| Crystal | Space group | Method | Interband ε2 (0.5 eV) | Interband ε2 (0.75 eV) | Interband ε2 (1 eV) | Interband ε2 (1.25 eV) | Interband ε2 (1.5 eV) | Interband ε2 (2 eV) |
|---|---|---|---|---|---|---|---|---|
| Y₅Rh₄Ga | P4/mmm | r2SCAN meta-GGA | 75 | 56 | 32 | 25 | 17 | 11 |